First-principles data

crystal & space group & system & theory & static frequency of the softest supercell mode at 300 K from SCPH with a machine-learned potential corrected to r2SCAN+U [1/cm] & SCPH static frequency of the lowest cell-doubling mode at 300 K with a machine-learned potential corrected to r2SCAN+U [1/cm] & static SCPH frequency of the lowest zone-centre optic mode at 300 K using an r2SCAN+U-corrected machine-learned potential [1/cm] & anharmonicity score at 300 K from SCPH using a potential corrected to the r2SCAN+U level & SCPH crystal volume at T = 300 K (r2SCAN+U-corrected ML potential) [Å^3/atom] & lattice vibrational free energy F$_{ph}$(300 K) within SCPH (MLFF corrected to r2SCAN+U) [meV atom⁻¹] \\
\hline
NiNaKF$_6$ & F$\bar{4}$3m & temperature: 300 & self-consistent phonons (a learned potential corrected by r2SCAN+U, on DFT's structure as the potential relaxed it when warm) & 28 & 28 & 29 & 0.29 & 13.85 & 5.6 \\